First-principles data

Formula, Space group, System, Theory, Remark, Lowest q = 0 optical phonon frequency ν_opt (minus sign if imaginary) [1/cm]
rock salt YAs, Fm-3m, -1.5% axial strain in the [001] direction, PBE, -, 174.1
BeHfSi, P63/mmc, -, PET-MAD-S 1.6 (machine-learned potential), -, 136.0
Cs3Ta2NbO9, P-3m1, -, SevenNet-l3i5 (machine-learned potential), -, -267.1
WGeSi, I4mm, -, PET-MAD-S 1.6 (machine-learned potential), -, 187.9
Li2MnN2, P-3m1, -0.75% axial strain in the [1-100] direction, PBEsol, -, 313.7
delta′-NbN, P63/mmc, +0.5% biaxial strain in the (0001) plane, PBEsol, -, 170.9
chalcopyrite AgGaS2, -, -, PBE, -, 34.93
Cu2S, Pn-3m, -, WC, -, -37.16
cubic K3Sb, -, -, PET-OMAD-S (machine-learned potential), -, 59.78
SiO2, Pna21, "+1.6% uniaxial strain along [001], other dimensions held", PBEsol, -, 86.76
SbScSe2Te, R3m, -, SevenNet-0+D3(BJ) (machine-learned potential), doubtful: it relaxed to a cell whose proportions differ from the given one's by over 8%, 29.21
Mg2CdZnO4, P4/mmm, +1.5% biaxial strain in the (001) plane, PBEsol, -, 93.25
GeC, P3m1, -, MACE-MPA-0 (machine-learned potential), -, 92.69
TaNbP2, C2, -, PET-OMat-S (machine-learned potential), -, 111.8
MnPS3, C2/m, -, rVV10, not the ground state, 56.74
Sc7YN8, C2/m, -, PET-OMat-S (machine-learned potential), -, 135.9
TaRhCo2, P4/mmm, -, PBEsol, -, 139.0
LaRu3Si2, P6/mmm, -, MACE-MPA-0 (machine-learned potential), -, 63.08
Cu2NiSn, F-43m, -, PBE, -, 135.3
ordered GaAs0.5Sb0.5, P3m1, -, PET-MAD-S 1.6 (machine-learned potential), -, 55.15
ZnSiN2, R3m, -, PET-OMat-S (machine-learned potential), -, 176.4
Co3IrSi4, R3, -, MACE-MPA-0 (machine-learned potential), -, 122.9
ordered CuAl0.5Ga0.5O2, P-3m1, external pressure of 3 GPa, PBEsol, -, 58.89
BN, P-6m2, [1-100]–[0001] shear strain: +0.75%, GFN1-xTB (tight binding), "doubtful: differences from other cells or methods may come from unequal k-meshes, smearings or other settings", 11.56